Compound; Case; Method; Centre-to-ligand Bi–N distance [Å]; θ(N–Bi–N) [degrees]
gaseous Bi(NMe2)2; name: bis(dimethylamido)bismuth; ωB97X-D3(BJ); 2.112; 91